Calculated properties

Formula & Case & Method & Remark & Net Ru growth per cycle (300 °C) [atoms/nm²] & Net Ru growth per cycle (400 °C) [atoms/nm²] \\
\hline
thermal Ru(chd)(CO)3/O3/H2 ALD process for Ru on Ru(10-11) & doses: 10 Pa for 2 s then 100 Pa for 10 s then 100 Pa for 10 s, with 5 s purges, chd: 1,3-cyclohexadiene & a mean-field microkinetic model on r2SCAN+rVV10//rev-vdW-DF2 (worse than guessing on published processes) & this model missed its lab check; the precursor already loosens a ligand as it lands; the model has no sink for the precursor's carbon, so any that stays limits growth; saturation is unsure, as dense layers rebuild the surface; unlimited, CVD-like growth from an endless supply of gas, with solid C favoured & 33000 & 120000 \\